{"compound": "NbTiN2", "space_group": "I4_1/amd, no. 141", "method": "GGA-PBEsol", "volumetric mass density [g/cm^3]": 7.059, "⟨dNN⟩ [Å]": 2.116, "lattice parameter a [Å]": 4.299, "c-axis lattice parameter [Å]": 8.592, "minimum Nb–neighbor distance d_min [Å]": 2.150}
{"compound": "Zn6S5Se", "space_group": "P3m1", "system": "-3% biaxial strain in the (0001) plane, other dimensions held", "method": "GGA-PBE", "calculated min. direct gap [eV]": 1.793}